First-principles data

LAK on r2SCAN geometries gives hexagonal ZnO (P63mc) with V substituting for 6.25% of the Zn atoms (2.6×10²¹ cm⁻³) (periodic neutral impurities, r2SCAN lattice of the undoped host, spin-orbit coupling neglected) (remark: not checked against measurements) a spectral weight kept by the unfolded band (at the Fermi surface) of 81 %, a share of the band on V (at the Fermi surface) of 15 % and a share of the band on the replaced atom before doping (at the Fermi surface) of 2.7 %.
LAK on r2SCAN geometries gives H-doped rutile GeO2 (P42/mnm) with 2.08% of the O sites substituted (1.5×10²¹ cm⁻³) (periodic neutral impurities, r2SCAN lattice of the undoped host, spin-orbit coupling neglected) (remark: not checked against measurements) a spectral weight kept by the unfolded band (at the Fermi surface) of 52 %, a share of the band on H (at the Fermi surface) of 0.8 % and a share of the band on the replaced atom before doping (at the Fermi surface) of 0.9 %.
LAK on r2SCAN geometries gives cubic BN (F-43m) with O at 6.25% of the N positions and a dopant density of 5.3 × 10²¹ /cm³ (periodic neutral impurities, r2SCAN lattice of the undoped host, spin-orbit coupling neglected) (remark: not checked against measurements) a spectral weight kept by the unfolded band (at the Fermi surface) of 66 %, a share of the band on O (at the Fermi surface) of 9.3 % and a share of the band on the replaced atom before doping (at the Fermi surface) of 2.0 %.
LAK on r2SCAN+rVV10 geometries gives γ-InSe (R3m) doped with P on 6.25% of the Se sites (1.1×10²¹ cm⁻³) (bulk layered crystal, periodic neutral dopants, site beside 3 In (lower half of its layer, along z), undoped r2SCAN+rVV10 lattice, site symmetry 3m, no SOC) (remark: not checked against measurements; another form is close in energy, and other methods may prefer it) a spectral weight kept by the unfolded band (at the Fermi surface) of 60 %, a share of the band on P (at the Fermi surface) of 22 % and a share of the band on the replaced atom before doping (at the Fermi surface) of 4.4 %.